Computed values

Bi1 Sb1 Te3, two-dimensional crystal, +1% biaxial strain in its plane by DFT (PBEsol) -> EA 4.53 eV
Bi2 Se1 Te2, two-dimensional crystal, +2% biaxial strain in its plane by MS2 (remark: doubtful) -> EA 5.20 eV
S4 Se2 W3, two-dimensional crystal by hybrid DFT (HSE06) (remark: doubtful) -> EA 3.40 eV
ordered W0.5Mo0.5Se2, two-dimensional crystal by BLYP -> EA 3.38 eV
ordered Hf0.25Ti0.75Se1.5S0.5, two-dimensional crystal, on the lattice of HfSn3Se6S2 by DFT (PBE) -> EA 5.43 eV
Mo1 O3, two-dimensional crystal, +2.4% biaxial strain in its plane by DFT (PBEsol) -> EA 6.61 eV
ordered SnS0.5Se0.25Te0.25, two-dimensional crystal by hybrid DFT (HSE06) -> EA 3.11 eV
Be1 C1 Si1 Te1, two-dimensional crystal by DFT (PBE) (remark: doubtful) -> EA 4.65 eV
ordered W0.5Mo0.5O3, two-dimensional crystal, -2% uniaxial strain in its plane, at right angles to a shortest lattice vector by DFT (PBE) (remark: doubtful) -> EA 7.83 eV
S4 Sn1 Zr1, two-dimensional crystal, +0.5% biaxial strain in its plane by HSE06@PBE -> EA 6.09 eV
Al1 Ga5 Se6, two-dimensional crystal, -1.5% biaxial strain in its plane by DFT (r2SCAN) (remark: doubtful) -> EA 3.40 eV
ordered Hf0.5Ti0.5S2, two-dimensional crystal, +2% biaxial strain in its plane by hybrid DFT (HSE06) -> EA 5.35 eV
Ca1 I8 Pb3, two-dimensional crystal, +3% biaxial strain in its plane by RPBE -> EA 3.89 eV
S1 Se1 Zr1, two-dimensional crystal by DFT (PBEsol) (remark: doubtful) -> EA 5.19 eV
Bi1 Sb3 Te6, two-dimensional crystal by DFT (r2SCAN) -> EA 4.14 eV
S2 Ti1, two-dimensional crystal by HSEsol -> EA 5.54 eV
GeSb2Se2Te2, sheet by HSE06@PBE (remark: doubtful: the step to a band edge, which was taken from another method's bands, may not hold here) -> EA 5.00 eV
I1 In1, two-dimensional crystal, +0.8% biaxial strain in its plane by DFT (PBE) -> EA 2.68 eV
ordered Sn0.25Ge0.75Se, two-dimensional crystal, -1.6% biaxial strain in its plane by HSE06@PBE (remark: doubtful) -> EA 3.20 eV
Sb2 Se1 Te2, two-dimensional crystal by PBE0@PBE -> EA 3.82 eV
Ge1 S6 Ta1 V1, two-dimensional crystal, +3% uniaxial strain in its plane, at right angles to a shortest lattice vector by DFT (LDA) -> EA 5.64 eV
ordered MoS1.5Se0.5, two-dimensional crystal, +0.5% biaxial strain in its plane by MS2 (remark: doubtful) -> EA 4.05 eV
Bi2Se2Te, sheet, +2% biaxial strain in its plane by DFT (PBE) -> EA 5.08 eV
Pt1 S1 Se1, two-dimensional crystal, +3% biaxial strain in its plane by DFT (LDA) -> EA 4.79 eV